MnFe6Ge6 [P6/mmm]
functional: DFT-LDA
DOS near E_F (about ±0.4 eV): 0.945 states/eV per atom
DOS spin polarization near E_F: -51.61 %
largest on-site spin moment: 3.429 μ_B

BiCu4Au8 [#12], substitutional cadmium on the gold site (CdAu) (14-fold site), 1/16 substitution
functional: DFT (r2SCAN)
DOS near E_F (about ±0.4 eV): 0.341 states/eV per atom

BaPt3Cu2 [P6/mmm]
functional: DFT (r2SCAN)
DOS near E_F (about ±0.4 eV): 0.484 states/eV per atom

La4PSe3 [#139]
functional: vdW-DF3-opt1
DOS near E_F (about ±0.4 eV): 0.484 states/eV per atom

TiTe2 [#186], substitutional bismuth on the tellurium site (BiTe) (site 1 of 2), 1/16 substitution
functional: rev-vdW-DF2
DOS near E_F (about ±0.4 eV): 0.562 states/eV per atom

Zn5AuNi6 [#10]
functional: DFT (PBEsol)
DOS near E_F (about ±0.4 eV): 0.464 states/eV per atom
G_VRH: 62.32 GPa
modulus of elasticity (Hill average): 167.3 GPa
Poisson's ratio from the Hill-averaged bulk and shear moduli: 0.343
polycrystalline longitudinal sound velocity: 5.053 km/s
speed of sound (shear waves, polycrystal): 2.472 km/s

La3Y5S8 [R-3m], Te substituting for S (next to 2 La and 4 Y), 1 in 16
functional: DFT (PBEsol)
DOS near E_F (about ±0.4 eV): 0.481 states/eV per atom

Ni6Rh6Ir2WMo [#121]
functional: MS-PBEl
DOS near E_F (about ±0.4 eV): 1.180 states/eV per atom
DOS spin polarization near E_F: -8.11 %
largest on-site spin moment: 0.617 μ_B

Al3Cu2Y [#191], substitutional mercury on the aluminum site (HgAl), 1/18 substitution
functional: DFT (PBEsol)
DOS near E_F (about ±0.4 eV): 0.271 states/eV per atom

Ti3Rh3Pt3CuPd2 [P-1]
functional: hybrid DFT (HSE06)
DOS near E_F (about ±0.4 eV): 0.388 states/eV per atom
energy relative to the composition-weighted average of TiRhPtPd and TiRhPtCu in their Pmmm forms: -3.286 meV per atom

Rh6WV [#187]
functional: DFT (r2SCAN)
DOS near E_F (about ±0.4 eV): 0.672 states/eV per atom

Nb3Si2 [#127], substitutional tin on the silicon site (SnSi), 1/12 substitution
functional: DFT (r2SCAN)
DOS near E_F (about ±0.4 eV): 0.541 states/eV per atom

Heusler Co2FeGe [#225], substitutional platinum on the cobalt site (PtCo), 1/16 substitution
functional: SOGGA
DOS near E_F (about ±0.4 eV): 1.135 states/eV per atom
net spin magnetic moment per cell: 42.22 μ_B
largest on-site spin moment: 2.756 μ_B

TiNb2Ru6Al3 [C2/m], Ga substituting for Al (site 2 of 2), 1 in 6
functional: HSEsol
DOS near E_F (about ±0.4 eV): 0.350 states/eV per atom

PtGe2 [#2], neutral platinum-on-germanium antisite (PtGe) (site 1 of 2), 36-site supercell
functional: HSE12s
DOS near E_F (about ±0.4 eV): 0.330 states/eV per atom

PuGa6 [P4/nbm], Hf substituting for Pu, 1 in 4
functional: DFT (PBEsol)
remark: not the ground state
DOS near E_F (about ±0.4 eV): 0.914 states/eV per atom
DOS spin polarization near E_F: 71.66 %
net spin magnetic moment per cell: 16.3 μ_B
largest on-site spin moment: 4.981 μ_B

VW2CN2 [P-6m2], neutral N-on-C antisite, 24-atom cell
functional: hybrid DFT (HSE06)
DOS near E_F (about ±0.4 eV): 0.336 states/eV per atom

Ca2Ni3AlSi4 [P-4m2], neutral Ni vacancy (5-fold site), 30-atom cell
functional: DFT (r2SCAN)
DOS near E_F (about ±0.4 eV): 0.384 states/eV per atom

Al5WNbTi [#123], substitutional zinc on the aluminum site (ZnAl) (next to 6 Al, 2 Nb, 2 Ti and 2 W), 1/20 substitution
functional: DFT (PBEsol)
DOS near E_F (about ±0.4 eV): 0.554 states/eV per atom

Nb13Ta3 [#38], substitutional tungsten on the tantalum site (WTa) (next to 6 Nb and 2 Ta), 1/6 substitution
functional: hybrid DFT (HSE06)
DOS near E_F (about ±0.4 eV): 1.089 states/eV per atom

Ga4PtIr3Sr2 [#115], neutral platinum self-interstitial (Pt(i)), 30-site supercell
functional: r²SCAN+D3(BJ)
DOS near E_F (about ±0.4 eV): 0.347 states/eV per atom

MoTa3C2 [#156], neutral tantalum vacancy (VTa) (site 2 of 3), 24-site supercell
functional: MS0
DOS near E_F (about ±0.4 eV): 0.444 states/eV per atom

CaFe2Ni3 [P6/mmm], neutral Ca interstitial, 36-atom cell
functional: DFT (PBEsol)
DOS near E_F (about ±0.4 eV): 0.820 states/eV per atom
DOS spin polarization near E_F: -55.61 %
net spin magnetic moment per cell: 40.46 μ_B
largest on-site spin moment: 2.687 μ_B

AlAu [#62], substitutional iron on the gold site (FeAu), 25% Fe-doped
functional: hybrid DFT (HSE06)
DOS near E_F (about ±0.4 eV): 0.230 states/eV per atom
DOS spin polarization near E_F: -12.70 %
net spin magnetic moment per cell: 2.526 μ_B
largest on-site spin moment: 2.833 μ_B

Ga2AgLa8 [#2], neutral gallium self-interstitial (Ga(i)), 33-site supercell
functional: DFT-LDA
remark: doubtful: the average over energy may be far from the value at the Fermi level itself, and can even change the other way
DOS near E_F (about ±0.4 eV): 1.015 states/eV per atom

Rh3Y2Mg [#164]
functional: hybrid DFT (HSE06)
DOS near E_F (about ±0.4 eV): 0.257 states/eV per atom

Cu4Ni3Co [#99]
functional: r²SCAN+rVV10
DOS near E_F (about ±0.4 eV): 0.649 states/eV per atom
DOS spin polarization near E_F: -53.18 %
largest on-site spin moment: 2.008 μ_B

Sc2Pd8Zn2InGa3 [Immm]
functional: DFT (r2SCAN)
DOS near E_F (about ±0.4 eV): 0.347 states/eV per atom
energy relative to the composition-weighted average of ScPd4ZnGa2 and ScPd4ZnIn2 in their Immm forms: 3.977 meV per atom

Ni2CuAl3 [P21/m]
functional: DFT (PBEsol)
DOS near E_F (about ±0.4 eV): 0.295 states/eV per atom

NiCo3As3S5 [#146], substitutional zinc on the cobalt site (ZnCo), 1/6 substitution
functional: GAM
DOS near E_F (about ±0.4 eV): 0.447 states/eV per atom

Ti5CuSb2 [C2/c]
functional: DFT (r2SCAN)
DOS near E_F (about ±0.4 eV): 1.063 states/eV per atom

MAX-phase InZr2N, substitutional phosphorus on the nitrogen site (PN), 25% P-doped
functional: DFT (r2SCAN)
DOS near E_F (about ±0.4 eV): 0.414 states/eV per atom